Computed values

According to PBEsol, TiCu2 [Fd-3m] has an energy relative to the P6/mmm structure of 97.14 meV/atom, a Poisson's ratio (Hill average) of 0.321, a longitudinal speed of sound in a polycrystal of 5.591 km/s, a transverse speed of sound in a polycrystal of 2.870 km/s and an elastic Debye temperature of 404.8 K. According to HSE06, ScZn2 [P-62m] (remark: doubtful: it includes the strain energy of another functional's geometry) has an energy relative to the P6/mmm structure of 17.19 meV/atom. According to PET-OMAD-S (machine-learned potential), VSn [P213] has an energy relative to the P6/mmm structure of 124.5 meV/atom.